Computed values

r2SCAN+D3(BJ) gives the (11-20) surface of MgZn2N2 [P-3m1] (8.3 Å film) a conduction band minimum below the vacuum level of 4.40 eV.

GGA-PBEsol gives a (100) slab of SrAg$_{2}$Te$_{2}$ [I4/mmm, tetragonal] (4.2 Å thick layer) a conduction band minimum below the vacuum level of 3.47 eV.

HSE12 predicts that a (11$\bar{2}$0) slab of Na$_{2}$Li$_{2}$CaBi$_{2}$ [R$\bar{3}$m, rhombohedral] (7.4 Å thick layer) has a conduction band minimum below the vacuum level of 3.05 eV.

HSE predicts that the (100) surface of Rb5Au3O2 [Pbam] (7.3 Å film) has a conduction band minimum below the vacuum level of 1.57 eV.

LDA gives a (001) slab of wolframite-type magnesium tungstate (9.9 Å thick layer) a conduction band minimum below the vacuum level of 4.36 eV.

PBEsol+D3(BJ) predicts that a (11$\bar{2}$0) slab of ordered Cd$_{0.6}$Zn$_{0.4}$S$_{0.4}$Se$_{0.6}$ [R3m, rhombohedral] (8.2 Å thick layer) has a conduction band minimum below the vacuum level of 4.08 eV.

GGA-PBEsol gives a (11$\bar{2}$0) slab of LaNiO$_{6}$I [P312, trigonal] (5.2 Å thick layer) a conduction band minimum below the vacuum level of 5.75 eV.

mTASK predicts that a nanosheet of ordered Hf$_{0.8}$Zr$_{0.2}$S$_{0.8}$Se$_{1.2}$ [Cm, monoclinic] (2L) has a conduction band minimum below the vacuum level of 4.59 eV.

HSE gives a nanosheet of GeBi$_{2}$S$_{4}$ [R$\bar{3}$m, rhombohedral] (2L) a conduction band minimum below the vacuum level of 5.09 eV.

r²SCAN gives a film, in (110) orientation, of LaCN$_{2}$F (≈13-Å-thick layer, indices in the ordered crystal's lattice basis) a conduction band minimum below the vacuum level of 2.23 eV.

r²SCAN predicts that a (100) slab of Mg$_{4}$MnSTe$_{4}$ [I$\bar{4}$, tetragonal] (4.9 Å thick layer) has a conduction band minimum below the vacuum level of 3.98 eV.

MS0 gives a (101) slab of Sr$_{2}$Sb$_{2}$Te [I4/mmm, tetragonal] (12.5 Å thick layer) a conduction band minimum below the vacuum level of 2.62 eV.